formula	symmetry	case	method	remark	surface formation energy [J m-2]
(010)-oriented FrPbSb surface	#12	9.2 Å slab	HISS	doubtful: it includes the strain energy of another functional's geometry	0.30
(100)-oriented Zr2MoGe2 surface	#127	13.6 Å slab	r2SCAN+SOC	doubtful: it includes the strain energy of another functional's geometry	2.35